Computed values

clean Cu(111) surface, surface Cu atom (bonded to 9 Cu, and to Cl of the adsorbate; level with the adsorbate-free surface's top heavy atom; one of 5 alike) beside the adsorbed product of the step WCl5 → WCl4* + Cl*, coverage 1.14 × 10¹⁴ cm⁻² by r²SCAN+rVV10 (remark: may be in another magnetic state; the product may have lower forms) → minimum Cu–Cu bond length 2.44 Å, max. Cu-Cu bond distance 2.59 Å, r(Cu_surf–Cl_ads) 2.33 Å